When PbCdSSe (space group P4/mmm) is calculated with DFT-PBEsol, the incompressibility is 62 GPa.